Computed values

[MACE-MPA-0 (machine-learned potential)] cadmium magnesium selenide (CdMgSe2) (Cm): cell volume per atom = 28.7 Å3/atom
[r²SCAN] gallium aluminum arsenide (GaAl7As8) (P-4m2), (001) biaxial strain, ε = +1%: out-of-plane strain normal to (001) = -0.951 %
[PBE+D3(BJ)] Mo2S2SeTe (P3m1), uniaxial [0001] strain of +1% (remark: without LO-TO splitting): highest Γ-point phonon frequency = 444 cm⁻¹
[PET-OMat-S (machine-learned potential)] GeSiO4 (P-421m), (100) biaxial strain, ε = -1.2%: cell volume per atom = 8.8 Å3/atom
[r²SCAN] W3Co8Al intermetallic (R3m): DOS within ~0.4 eV of EF = 1.022 states/eV per atom, spin polarisation of the electronic states near the Fermi level = -36.37 %, largest single-site spin moment (m_max) = 1.775 μB
[rSCAN] β′-AgZn: theoretical bandgap = 0.00 eV; vs measured: AgZn (phase not stated): band gap = 0 eV (metallic, no gap)
[GGA-PBE] Al2GaP2As (P3m1): lattice parameter along the a axis = 3.947 Å, lattice parameter c = 9.667 Å, D_calc = 3.317 g/cm³, average distance from each atom to its closest neighbor = 2.401 Å, min. P–1NN distance = 2.388 Å, longest P bond length in the first coordination shell = 2.404 Å
[GGA-PBEsol] Mn2Co2N (Cmmm), +1.5% shear strain between [010] and [100]: average distance from each atom to its closest neighbor = 1.879 Å, min. N–1NN distance = 1.855 Å, longest N bond length in the first coordination shell = 1.915 Å
[GGA-PBEsol] PtCu intermetallic (Cmmm), at 12 GPa: DOS within ~0.2 eV of EF = 0.426 states/eV per atom, average Fermi velocity = 7.745 10⁵ m/s, enthalpy relative to the CsCl-type phase = 31.09 meV per atom
[GLLB-SC] monoclinic zirconia (P21/c), (010) biaxial strain, ε = +1.6% (remark: doubtful): CBM effective mass = 2.82 m₀
[GGA-PBEsol] palladium nickel silicide (PdNiSi2) (Pmn21), uniaxial [001] strain of +0.5% (remark: doubtful: the average over energy may be far from the value at the Fermi level itself, and can even change the other way): DOS within ~0.2 eV of EF = 0.294 states/eV per atom
[r²SCAN] palladium nickel germanide (PdNiGe2) (P21/m): DOS within ~0.2 eV of EF = 0.308 states/eV per atom
[LDA] MoAs (P63/mmc), on the lattice of CrAs: DOS within ~0.2 eV of EF = 1.190 states/eV per atom, average Fermi velocity = 3.110 10⁵ m/s
[LDA] platinum palladium nickel silicide (PtPd2NiSi4) (Pm): DOS within ~0.4 eV of EF = 0.282 states/eV per atom
[r2SCAN+rVV10] Mo2STe3 (Imm2), (010) biaxial strain, ε = +0.5%: reciprocal of the direction-averaged inverse hole effective mass = 1.347 m₀, energy difference ΔE with respect to the unstrained lattice = 0.566 meV per atom, average in-plane normal stress (+ tensile, − compressive) = 0.865 GPa
[GGA-PBE] tungsten molybdenum silicide (W2MoSi6) (C2/m), uniaxial [001] strain of +2.4% (remark: doubtful): DOS within ~0.2 eV of EF = 0.098 states/eV per atom
[SevenNet-l3i5 (machine-learned potential)] Ga2CO (P3m1): formation energy = -0.49 eV per atom
[GGA-PBEsol] platinum cobalt germanide (PtCo3Ge4) (Pm): D_calc = 10.09 g/cm³, average distance from each atom to its closest neighbor = 2.354 Å, lattice parameter along the a axis = 5.343 Å, b lattice parameter = 3.360 Å, lattice parameter c = 6.071 Å, β (conventional cell) = 90.42 °
[r2SCAN+D3(BJ)] AlPS4 (I222), +1.6% biaxial strain in the (001) plane: lowest optical phonon frequency at Γ (imaginary shown as negative) = 73.59 cm⁻¹
[GGA-PBEsol] titanium chromium carbide (TiCrC2) (R-3m), (0001)-plane biaxial strain: +1.5%, cell clamped out of plane: theoretical bandgap = 0.00 eV
[r2SCANh] Hg2STe (P3m1), (0001) biaxial strain, ε = -2% (remark: doubtful: the k-mesh, or the interpolation on it, may be too coarse): theoretical bandgap = 0.25 eV
[r²SCAN] orthorhombic nickel germanide: DOS within ~0.2 eV of EF = 0.255 states/eV per atom
[GGA-PBEsol] titanium niobium nitride (Ti5NbN6) (C2/m), (001) biaxial strain, ε = +3%: theoretical bandgap = 0.00 eV
[GGA-PBEsol] NiTe2, sheet: average distance from each atom to its closest neighbor = 2.532 Å, vertical height h between the lowest and highest atoms = 2.704 Å, lattice parameter along the a axis = 3.708 Å, mean distance d_avg of the 6 nearest atoms from the Ni site = 2.532 Å